We ran AMSET without the carriers' screening of phonons (r2SCAN's bands fitted to HSE06's, with spin-orbit coupling) on monoclinic SnHgBaP₂ (Cc, monoclinic) (temperature: 600, bands: hse06, carriers: holes, doping: 19) and found that its hole mobility at 600 K (AMSET) is 30 cm²/Vs, its AMSET-calculated p-type mobility at 600 K along the axis with the second-highest mobility is 28 cm²/Vs, its relative contribution of polar optical phonons to hole scattering in the pure crystal at 600 K is 98 %, its intrinsic hole–polar-phonon scattering rate at 600 K is 101.5 per ps, its hole mobility at p = 10¹⁹ cm⁻³ and 600 K (AMSET) is 27 cm²/Vs and its hole conductivity σp from AMSET (10¹⁹ holes/cm³, 600 K) is 43 S/cm.
When monoclinic WZn₂O₄ (C2/c, monoclinic) is calculated with AMSET without the carriers' screening of phonons (r2SCAN's bands fitted to HSE06's, with spin-orbit coupling), the hole mobility at 600 K (AMSET) is 9 cm²/Vs, the maximum p-type power factor at 600 K from AMSET is 4.0 μW/(cm K²), the Seebeck coefficient calculated with AMSET at 600 K and a hole concentration of 10¹⁹ cm⁻³ is 363 uV/K, the dimensionless figure of merit at 600 K, optimized over hole concentration, for an assumed phonon thermal conductivity is 0.21, the AMSET-calculated p-type mobility at 600 K along the axis with the second-highest mobility is 7 cm²/Vs and the intrinsic hole–polar-phonon scattering rate at 600 K is 274.5 per ps.
We ran AMSET without the carriers' screening of phonons (r2SCAN's bands fitted to HSE06's, with spin-orbit coupling) on In4Se3 (Pnnm) (temperature: 600, bands: hse06, carriers: holes, doping: 19) and found that its hole mobility at 600 K (AMSET) is 26 cm²/Vs, its AMSET-calculated p-type mobility at 600 K along the axis with the second-highest mobility is 16 cm²/Vs, its relative contribution of polar optical phonons to hole scattering in the pure crystal at 600 K is 95 %, its intrinsic hole–polar-phonon scattering rate at 600 K is 166.5 per ps, its hole mobility at p = 10¹⁹ cm⁻³ and 600 K (AMSET) is 23 cm²/Vs and its hole conductivity σp from AMSET (10¹⁹ holes/cm³, 600 K) is 37 S/cm.
When Cu3VTe4 (P-43m) (temperature: 600, bands: hse06, carriers: holes, doping: 19) is calculated with AMSET without the carriers' screening of phonons (r2SCAN's bands fitted to HSE06's, with spin-orbit coupling), the hole mobility at 600 K (AMSET) is 120 cm²/Vs, the AMSET-calculated p-type mobility at 600 K along the axis with the second-highest mobility is 120 cm²/Vs, the relative contribution of polar optical phonons to hole scattering in the pure crystal at 600 K is 91 %, the intrinsic hole–polar-phonon scattering rate at 600 K is 24.3 per ps, the hole mobility at p = 10¹⁹ cm⁻³ and 600 K (AMSET) is 77 cm²/Vs and the hole conductivity σp from AMSET (10¹⁹ holes/cm³, 600 K) is 124 S/cm.